Simulation summary

An Al$_{\mathrm{B}}$ center in Ba$_{2}$BO$_{3}$Br [P-3m1] (1 in 6) was studied in B1WC, where its theoretical largest energy gap near the Fermi level equals 4.766 eV and its theoretical HOMO-LUMO energy gap ΔE$_{HL}$ equals 4.766 eV.
Within N12, Mg$_{2}$C$_{3}$(010) [C2/m] (11.6 Å film) is found to have a specific surface energy of 0.69 J/m².
A Si$_{\mathrm{Ge}}$ center in TiGeO$_{4}$ [P2$_{1}$2$_{1}$2] (1 in 8) was studied in HSE (remark: doubtful: the cell isn't fully relaxed), where its energy of substitution equals -2.76 eV.
Within r²SCAN, Cu$_{8}$GaAl$_{2}$ [P-1] is found to have a lattice constant a of 3.721 Å, a lattice parameter b of 5.849 Å and a c of 6.725 Å.
Within EV93, a neutral Mg$_{\mathrm{Zr}}$ center (site 2 of 2) in MgZr$_{3}$N [Pmmm] (30-atom cell) is found to have an electronic DOS in a window of about ±0.4 eV centered on the Fermi energy of 0.635 states/eV per atom.
Within LDA, a neutral Ge$_{\mathrm{Sn}}$ center (next to 2 Ge and 2 Si) in Si$_{5}$Ge$_{3}$Sn$_{2}$ [Imm2] (30-atom cell, from the pure elements) (remark: doubtful: it includes the strain energy of another functional's geometry) is found to have an E$_{f}$ of -0.20 eV.
Y$_{3}$Au$_{2}$Ag$_{3}$(10-10) [P-62m] (6.4 Å film) was studied in WC, where its work function equals 2.92 eV.
CdZn$_{3}$Se$_{3}$Te [Imm2] was studied in GGA-PBEsol, where its m$_{e}$* equals 0.07 m_0.
Within r²SCAN, PtAuGa$_{2}$ [Pmc2$_{1}$] is found to have an electronic DOS in a window of about ±0.2 eV centered on the Fermi energy of 0.270 states/eV per atom.
Within r²SCAN, Fe5SbAs3 [Imm2] is found to have an atomic volume of 15.5 Å3/atom.
Ag$_{3}$GeS$_{4}$ [Pmn2$_{1}$] was studied in r²SCAN, where its lattice constant a equals 7.790 Å, its lattice parameter b equals 6.885 Å and its c equals 6.661 Å.
A Ru$_{\mathrm{Ge}}$ center in rutile GeO$_{2}$ (1 in 16) was studied in HSE, where its energy of substitution equals 1.97 eV.